We ran rev-vdW-DF2 on Zn(C2H5)2 adsorbed on W(110) (remark: some starts fell apart, so it may be short-lived) and found that its shortest adsorbate-to-substrate Zn–W bond distance is 2.60 Å, its shortest adsorbate-to-substrate C–W bond distance is 2.33 Å, its maximum Zn-C bond length within the adsorbate is 2.34 Å and its internal C-C bond length of the adsorbate is 1.53 Å.